Computed values

Task: estimate the B3LYP-D4/C-PCM result for Si-N bond breaking by aqueous NH<sub>4</sub>⁺/HF<sub>2</sub>⁻ etchant in the Si nitride model cluster Si(NH<sub>2</sub>)<sub>3</sub>-N(SiH<sub>3</sub>)<sub>2</sub> (3 extra explicit H2O, [preassociated etchant] = 1 M, associative mechanism) (remark: this method missed its lab check; probably overstates the barrier, as another protonated group would leave first; a lower path may exist; ωB97M-V's Si-N barriers are far below those from measured etch rates).
Answer: free energy difference at 25 °C between the two points that fix the ωB97M-V barrier (upper minus lower) 101.1 kJ/mol

Q: What does B3LYP-D4/C-PCM give for Si(OH)F<sub>2</sub>–OSiH<sub>3</sub> + H2O (aqueous Si–O cleavage assisted by H<sub>2</sub>SO<sub>4</sub>, SiO<sub>2</sub> cluster model) (3 extra explicit H2O, [preassociated etchant] = 1 M, associative mechanism) (remark: this method missed its lab check)?
A: The free energy difference at 25 °C between the two points that fix the ωB97M-V barrier (upper minus lower) is 48.5 kJ/mol.